Calculated properties

| Crystal | Symmetry | Case | Theory | Remark | Result |
|---|---|---|---|---|---|
| the second transition state in the aqueous cleavage of the Ta-N bond of TaO(OH)2-NHTaO(OH)2 (a cluster model of the oxidised surface of a nitride of Ta) by HO2⁻ (keeping its O-O bond) | - | 3 further explicit waters, etchant at 1 mol/L, a path on which the metal first binds the new group; at this point: H transfer | ωB97M-V/SMD//B3LYP-D4 | - | Ta-N Wiberg bond order (bond to the leaving group) 0.45; intrinsic atomic orbital partial charge on the central tantalum atom 1.87 e; IAO charge on the leaving N -0.97 e |
| wurtzite ZnO | P63mc | Sb on Zn's site, charge +2, 1 unpaired electron, no free-carrier scattering, 1e20 defects/cm³, 300 K, relaxation-time approximation | HSE06 (partly with r2SCAN force constants) + T-matrix and Boltzmann transport | the same calculation in r2SCAN missed its lab check on dopants that give free carriers; the defect's scattering is probably a little low; leaves out scattering by the defect's spin or reorientation | phonon frequency at 50% cumulative lattice thermal conductivity 2.8 THz; MFP below which phonons contribute 50% of the lattice thermal conductivity 25 nm |
| H/4H-SiC(11-20) at 7.5 H per nm², starting from the bare surface | - | 1.07 nm² slab cell | rev-vdW-DF2//r2SCAN+rVV10 | r2SCAN+rVV10 missed its lab check on level shifts | change in vacuum level on surface modification, aligned to the potential in the slab interior -0.57 eV |
| bare bixbyite Y2O3(111) | - | etch step *Y + *OH + HBr(g) → *Y-Br + H2O(g) (HBr turning OH into H2O; once the site has reacted with 1 HBr), 1.94 nm² cell | transition-state theory on RPBE//r2SCAN+rVV10 | not checked against measurements | log base 10 of the number of barrier crossings per second per open site from the gas at 25 °C and 1 Torr -8.2; log base 10 of the number of barrier crossings per second per open site from the gas at 250 °C and 1 Torr -3.6; log base 10 of the number of barrier crossings per second per open site from the gas at 600 °C and 1 Torr -1.0 |
| α-aluminum(III) oxide | R-3c, No. 167 | Hf_Al-Hf_Al, charge 0, spin 1, about Ci symmetry, nucleus: Hf with 6 O at 2.05 to 2.17 Å, part of the defect and with the most spin, mean of 2 alike | DD-PBE0 on HSE06 geometries | the ground state is unsure | net unpaired spin inside the atomic Voronoi polyhedron 0.692 electrons |
| amorphous Ga2O3 | - | O atom (bonded to 3 Ga; 2.10 Å from the defect) at interstitial H (charge -1; as a hydroxyl; nearest metals Ga at 2.4 Å, Ga at 2.5 Å, Ga at 2.8 Å, Ga at 3.0 Å and Ga at 3.0 Å) | r2SCAN | such values missed their lab check; a learned potential made the glass; metals trap two of the electrons; includes a lasting rearrangement of the glass | C_Q(¹⁷O) 5.25 MHz; asymmetry ηQ of the quadrupole coupling tensor 0.55 |
| amorphous In-Ga-O with In:Ga = 1:1 | - | Ga atom (bonded to 4 O at 1.83 to 1.88 Å) (the highest in coupling of 3 such), sample 8, generated by quenching, no defect introduced | r2SCAN | such values missed their lab check; a learned potential made the glass | NQCC C_Q for Ga-71 30.9 MHz; asymmetry ηQ of the quadrupole coupling tensor 0.06 |
| gas-phase insertion of Rh(acac) into H2S to form RhH(acac)(SH) | - | acac: acetylacetonate | ωB97X-D3(BJ) | a ground state's spin is unsure | q_Hirshfeld(Rh) in the first reactant 0.36 e |
| thermal ALD of Ni2Al3 on Al-terminated Ni2Al3(10-11) from Ni(EtCp)2, then Al(N(CH3)2)3, then H2 | - | doses: 10 Pa for 2 s then 100 Pa for 10 s then 100 Pa for 10 s, with 5 s purges | a mean-field microkinetic model on optB88-vdW//rev-vdW-DF2 (worse than guessing on published processes) | this model missed its lab check; the model has no sink for the precursor's carbon, so any that stays limits growth; saturation is unsure, as dense layers rebuild the surface; no growth of Ni2Al3, with solid C favoured; that may be false, as this functional puts deposition too far uphill | net GPC (Al, 200 °C) 0.00 atoms/nm²; net GPC (Ni, 200 °C) 0.00 atoms/nm²; net GPC (Al, 300 °C) 0.00 atoms/nm²; net GPC (Ni, 300 °C) 0.00 atoms/nm² |
| clean W(110) | - | Si atom (bonded to H and 3 N) of intact adsorbed SiH(NMe2)3, surface coverage 0.88 nm⁻² | PBEsol ΔSCF on r2SCAN+rVV10 geometries | its lab check passed, but had no case like this; at best metastable, as a reacted form is lower | Si 2p3/2 core-level binding energy (CLBE, Fermi-level reference, aligned to one measured peak) 101.51 eV |
| amorphous In-Ga-O with In:Ga = 1:2 | - | O atom (bonded to 1 In and 2 Ga; 2.90 Å from the defect) at interstitial H (charge +1; as a hydroxyl; nearest metals Ga at 2.3 Å, Ga at 2.4 Å, In at 2.5 Å, Ga at 3.0 Å and In at 3.0 Å) | HSE06 on r2SCAN geometries | such values missed their lab check; a learned potential made the glass; the sign means little, as η is near 1 | C_Q(¹⁷O) 2.39 MHz |
| alpha-quartz silicon(IV) oxide | - | Ge_Si-Ga_Si, charge 0, spin 1/2, about C1 symmetry, nucleus: Si with 4 O at 1.59 to 1.62 Å, 3.52 Å from the atom with the most spin | r2SCAN on HSE06 geometries | HSE06, which gave the structure, may spread the hole too far; the isotropic part lacks core polarization | isotropic ²⁹Si hyperfine parameter A_iso 2.20 MHz; anisotropic ²⁹Si hyperfine constant b (A∥ = a + 2b) -0.27 MHz |
| intermediate formed when MoOF4 undergoes gas-phase ligand exchange with BCl3 to yield MoOClF3 and BCl2F | - | spin multiplicity 1, containing both the breaking and the forming bonds | ωB97M-V//ωB97X-D3(BJ) | not checked against measurements | H − H(separated reactants) at 298 K -1.0 kJ mol⁻¹ |
| an α-In2Se3-type monolayer of AlGaS2Se (S-Al-Se-Ga-S from the bottom) | - | the polar form is the one with its fourfold metal below, in a form with sixfold metals and the middle anion off-centre, on the polar form's lattice | PBEsol | not checked against measurements | ΔE relative to the polar phase -188.31 meV per 5-atom cell |
| hafnium zirconate (HfZrO4) | P-1, No. 2 | W_i defect, chemically ordered alloy | DD-RSH-CAM | - | shortest W–O separation, defect charge -2 2.09 Å |
| the reaction Zr(CH3)* + H* → Zr* + CH4* on Al-terminated D023-ZrAl3(110) | - | - | rev-vdW-DF2 | this method puts whole depositions too far uphill | energy of reaction with all species adsorbed separately 0.23 eV |
| amorphous Ga-Zn-O with Ga:Zn = 1:2 | - | O atom (bonded to 1 Ga and 2 Zn at 1.81 to 1.92 Å), sample 6, generated by quenching, no defect introduced | r2SCAN | such values missed their lab check; a learned potential made the glass | C_Q(¹⁷O) 5.63 MHz; asymmetry ηQ of the quadrupole coupling tensor 0.39 |
| amorphous InGaZnO_x (In/Ga/Zn molar ratio 2/3/1) | - | O atom (neighbours Ga at 1.92 Å (which has 4 O), Ga at 1.93 Å (4 O), Zn at 2.22 Å (4 O), Zn at 2.25 Å (4 O); 1.72 Å from the defect) at an O vacancy (charge +2; the missing O was bonded to 2 Ga and 1 Zn; nearest metals Ga at 2.0 Å, Zn at 2.1 Å, Zn at 2.7 Å, Ga at 3.2 Å and Ga at 3.2 Å) | HSE06 on r2SCAN geometries | such values missed their lab check; a learned potential made the glass; includes a lasting rearrangement of the glass | C_Q(¹⁷O) 3.22 MHz; asymmetry ηQ of the quadrupole coupling tensor 0.35 |
| α-phase Ga2O3 (R-3c) where W occupies 1.56% of the Ga sites, dopant density 6.5 × 10²⁰ cm⁻³ | - | periodically repeated neutral dopants, lattice constants fixed at the undoped r2SCAN values, no SOC | LAK on r2SCAN geometries | not checked against measurements | total magnetization per dopant atom 3 Bohr magnetons; spin magnetic moment at the W site 2.30 Bohr magnetons; magnetic moment on the atoms neighboring W 0.14 Bohr magnetons |
| a-WO3 | - | reaction W-O + HCl → W-Cl + H-O of one molecule with one W-O bond, pre-reaction complex at a representative 1.81 Å W–O bond, attacked W coordinated by 4 O, leaving O by 2 W at 124° to that bond | r2SCAN+rVV10 | a learned potential made the glass; its cells are open ones, with large voids | Bader effective charge of the W being attacked 2.90 e; net atomic charge of the leaving O from Bader analysis -1.08 e; net Bader charge on the reacting molecule's Cl -0.37 e; Bader charge on the transferred H atom 0.37 e |
| amorphous Nb2O5 | - | reaction Nb-O + H2S → Nb-SH + H-O of one molecule with one Nb-O bond, at one 3.39 Å bond picked for a low transition state, with the attacked Nb bonded to 5 O, and the leaving O to 2 Nb at angles of 113° and 134° to the bond | rev-vdW-DF2 on r2SCAN+rVV10 geometries | barely checked against measurements; a learned potential made the glass; other bonds change too; probably about 0.2 eV too low, to judge by coupled cluster on molecules; the search is unsure in glasses with a metal; the attacked bond doesn't fully break; a higher saddle may lie on the way; counted from a lower form of the glass | transition-state energy relative to the gas-phase molecule and pristine glass 0.03 eV |
| cluster of 5 Nb atoms on the bare GaN(10-10) surface | - | lowest-energy flat-lying configuration | r2SCAN+rVV10 | - | minimum Nb–Nb distance within the cluster 2.48 Å; shortest distance to a surface N atom 1.93 Å; net Bader charge of the cluster 2.81 e; total Hirshfeld spin moment of the cluster 1.8 Bohr magnetons; binding energy of the cluster to the surface, relative to the free cluster in the same frozen geometry (positive if bound) 15.20 eV |
| gas-phase ion-pair formation e⁻ + Co(NH2)(chd) → Co(chd)⁺ + NH2⁻ + e⁻ | - | chd: 1,3-cyclohexadiene | CCSD(T)//ωB97X-D3(BJ) | not checked against measurements; a ground state's spin is unsure; spin-contaminated | 0 K thermochemical limit for the reaction 8.67 eV |
| the reaction NH2* + O* → NH* + OH* on Si-terminated HfSi(210) (axes b < c < a) | - | - | optB88-vdW//rev-vdW-DF2 | not checked against measurements | energy of reaction with all species adsorbed separately 0.23 eV |
| amorphous InGaZnO_x (In/Ga/Zn molar ratio 3/1/1) | - | In atom (bonded to 6 O; 3.47 Å from the defect) at interstitial H (charge -1; as H on metal; nearest metals Zn at 1.6 Å, In at 1.9 Å, In at 3.0 Å, In at 3.4 Å and In at 3.5 Å) | LAK on r2SCAN geometries | such values missed their lab check, which had only other elements; a learned potential made the glass; usually not the lowest form at this charge | C_Q (e²qQ/h) of ¹¹⁵In -138 MHz |
| P substituting for Si, plus added H, near the SiO2/Si(001) interface in structural model 3 | - | distance from interface 1 into the Si: 7.7 Å | r2SCAN | one site in one model; shallow levels aren't counted; the passivant doesn't stay bonded at the defect; its depth differs with its charge | equilibrium charge state at EF = E_VBM of Si 2 e; charge state of lowest formation energy at the Si conduction band minimum 0.00 e |
| Ca segregated to the coincidence interface between Cu(111) and Ru(0001) | - | replacing one Cu atom 3.2 Å from the interface, one solute per 0.72 nm², 13:12 commensurate surface cells, twist angle 16.1°, in-plane strains of -2.7% and -2.7% in Ru | r2SCAN | not checked against measurements; an idealized interface, with no sites tried inside the Ru | ΔE_seg (bulk Cu substitutional reference, negative = exothermic segregation) -0.09 eV |
| elementary step Al(CH3)Cl2* + * → Al(CH3)Cl* + Cl* on Co(0001) | - | - | harmonic transition-state theory on r2SCAN+rVV10//rev-vdW-DF2 | the same calculation in rev-vdW-DF2 missed its lab check on barriers; further bonds break past the saddle | log10 of the reactive uptake coefficient per gas-surface collision at T = 300 °C 0.0 |
| otherwise hydrogen-saturated 2×1 silicon (001) surface | - | band of the bend of H bonded to two Si (mixed with the bend of SiH bonded to two Si; the higher in wavenumber of 2 such; one mode per cell) at the reacting site after the step Cl* + H* → HCl(g) (with both atoms from the first of two neighbouring top atoms that aren't dimerised (SiH-Cl and SiH-H); each site atom also has an outer H), 2.4 nm² per periodic cell | PBEsol | not checked against measurements; the product may have lower forms | infrared band strength per cell for out-of-plane polarisation 0.1 km/mol |
| monolayer puckered GeSe (free-standing) containing S_Se | - | - | r2SCAN+rVV10 | a lower bound, as the guest's own compounds aren't counted; not checked against measurements | formation energy E_f of the neutral defect in the Ge-rich limit, relative to alpha-S -0.30 eV; formation energy E_f of the neutral defect in the Se-rich limit, relative to alpha-S -0.13 eV |
| the gas-phase protolysis Nb((CH3)3CN)(N(CH3)2)3 + (CH3)3CNH2 → Nb((CH3)3CNH)((CH3)3CN)(N(CH3)2)2 + HN(CH3)2 | - | - | ωB97X-D3(BJ) | - | Δ‡S at 298 K and 1 bar (singlet PES, referenced to separated reactants) -203.4 J/(mol K); ZPVE term in the enthalpy barrier for the singlet channel with respect to infinitely separated reactants -5.5 kJ mol⁻¹ |
| stibnite diantimony trisulfide | Pnma, No. 62 | Al_i defect | r2SCAN+rVV10 | - | Bader charge of the Al atom in charge state +3 2.36 e; Bader charge of the Al atom in charge state +1 2.25 e |